We ran r2SCAN+rVV10 on a tin substitutional on magnesium (SnMg) in double perovskite MgLa2GeO6 (1 out of 4) and found that its substitution energy is 7.00 eV.
When the (100) surface of Rh2PtIn (space group I4/mmm) (8.0 Å film) is calculated with DFT (PBEsol), the work function is 4.96 eV.
We ran PET-MAD-S 1.6+D3(BJ) (machine-learned potential) on CuAg3Cd2Ge2Se4Te4 (space group P1) and found that its transverse speed of sound in a polycrystal is 1.549 km/s and its elastic Debye temperature is 171.6 K.
When a titanium substitutional on hafnium (TiHf) in HfNiAl5 (space group P4/mmm) (1 out of 4) is calculated with DFT-LDA (remark: doubtful: it includes the strain energy of another functional's geometry), the substitution energy is 0.09 eV.
When a neutral nickel-on-platinum antisite defect (NiPt) (next to 1 Ge, 4 Ni, 4 Pt and 4 Si) in Pt2Ni2GeSi (space group P4mm) (24-atom cell, chemical potentials of the pure elements) is calculated with mBEEF (remark: doubtful: it includes the strain energy of another functional's geometry), the defect formation energy is 0.67 eV.
We ran HISS on a thin film exposing the (001) face of Fe3Co4 (slab thickness ca. 10 Å, Miller indices {100} in the underlying cubic lattice, Pd substitution at the outermost Co positions) and found that its work function is 4.93 eV.
We ran MVS on Sc5CN4 (space group I4/m) and found that its density of states within about 0.2 eV of the Fermi level is 0.285 states/eV per atom.
When a selenium substitutional on sulfur (SeS) (site 2 of 3) in Pb3SnS4 (space group Pmn21) (1 out of 16) is calculated with vdW-DF-cx (remark: doubtful: it includes the strain energy of another functional's geometry), the substitution energy is 0.37 eV.
When a neutral oxygen vacancy (VO) (next to 1 Mo) in MoIn2SbO8 (space group Cmmm) (24-atom host supercell) is calculated with DFT (PBEsol) (remark: not the ground state), the calculated gap between filled and empty levels is 0.000 eV.
We ran HISS on the (100) face of MgCoGe (space group P4/nmm) (t_film = 17.3 Å) and found that its density of states within about 0.2 eV of the Fermi level is 0.331 states/eV per atom.
When the (100) face of V8Ni (space group I4/mmm) (t_film = 13.0 Å) is calculated with r2SCAN meta-GGA (remark: doubtful), the spin polarisation near the Fermi level is 25.95 % and the largest spin moment on one atom is 1.959 μB.
When Ta2W4Ga5B3 (space group C2) is calculated with SCAN+rVV10, the density of states within about 0.4 eV of the Fermi level is 0.433 states/eV per atom.
When Ba2SnTe3 (space group C2/c) is calculated with HSE06 hybrid DFT, the energy of formation is -1.41 eV per atom.
We ran DFT (PBEsol) on the (11-20) surface of HfNi2As2 (space group P-3m1) (3.9 Å film) and found that its surface energy is 1.30 J/m².
We ran BEEF-vdW on a neutral Y vacancy (site 3 of 4) in Y5Ga3 (space group C2/m) (32-atom cell, Y-rich) (remark: doubtful: it includes the strain energy of another functional's geometry) and found that its defect formation energy is 2.75 eV.
We ran HSE06 hybrid DFT on the (110) face of Heusler TaNi2Al (t_film = 8.4 Å) (remark: doubtful: it includes the strain energy of another functional's geometry) and found that its surface energy is 2.23 J/m².
We ran r2SCAN meta-GGA on the (10-11) surface of Ta3In2Se6 (space group R32) (15.1 Å film) and found that its calculated band gap is 0.00 eV.
We ran r2SCAN+D3(BJ) on a tantalum substitutional on hafnium (TaHf) (site 2 of 4) in Hf9TiIn2 (space group P4/mmm) (1 out of 18) and found that its substitution energy is 0.49 eV.
When the (10-11) surface of La2Pd6In (space group P-3m1) (15.5 Å film) is calculated with DFT (PBEsol), the work function is 2.96 eV.
We ran DFT-LDA on Ru substituting for Ir in IrCoNi2Al4 (space group R-3m) (1 in 4) (remark: doubtful: it includes the strain energy of another functional's geometry) and found that its substitution energy is 0.52 eV.
When a neutral gold-on-indium antisite defect (AuIn) in CrAu6In (space group P4/mmm) (32-atom host supercell) is calculated with AM05 (remark: not the ground state), the density of states within about 0.4 eV of the Fermi level is 0.417 states/eV per atom, the spin polarisation near the Fermi level is 3.66 %, the net spin moment of the cell is 16.48 μB and the largest spin moment on one atom is 3.695 μB.
We ran TM on a neutral sulfur vacancy (VS) in SnNi3S2Se2 (space group C2) (32-atom host supercell) and found that its density of states within about 0.4 eV of the Fermi level is 0.825 states/eV per atom.
When Mg4Zr3TiO12 (space group P-1) is calculated with HSE06 hybrid DFT, the density is 4.623 g/cm³, the mean distance to the nearest neighbour is 2.009 Å, the lattice constant a is 5.243 Å, the lattice constant b is 5.413 Å, the lattice constant c is 7.734 Å and the mean distance from Ti to its 6 nearest neighbours is 1.970 Å.
When RhPt2Sn4 (space group C2/m) is calculated with vdW-DF2, the density of states within about 0.4 eV of the Fermi level is 0.369 states/eV per atom.
When a thin film exposing the (110) face of MoNi2Zn (~7 Å thick) is calculated with r2SCAN meta-GGA, the work function is 4.48 eV.
We ran HSE06 hybrid DFT on the (110) surface of Hf2CrRh (space group P4/mmm) (9.0 Å film) and found that its net moment is 0.63 μB per atom.
We ran rVV10 on a free-standing 2D crystal of Ni2PTe2 (space group P63/mmc) (N = 3 layers) and found that its density of states within about 0.2 eV of the Fermi level is 0.622 states/eV per atom.
We ran PET-MAD-S 1.6 (machine-learned potential) on Mg4N2HF (space group Imma) and found that its elastic Debye temperature is 661.0 K.
We ran HSE06 hybrid DFT on a selenium substitutional on tellurium (SeTe) (site 2 of 2) in La8Ge3AsTe4 (space group R-3m) (1 out of 8) (remark: doubtful: it includes the strain energy of another functional's geometry) and found that its substitution energy is -0.52 eV.
When the (11-20) face of LaRu (space group P63/mmc) (t_film = 7.3 Å) is calculated with HSE06 hybrid DFT, the work function is 3.13 eV.
When Ni2Si3 (space group P-4c2) is calculated with r2SCAN meta-GGA, the energy of formation is -0.11 eV per atom.
We ran DFT (PBEsol) on a neutral cerium vacancy (VCe) in CeAgCd2 (space group Fm-3m) (32-atom cell, chemical potentials of the pure elements) and found that its defect formation energy is 0.39 eV.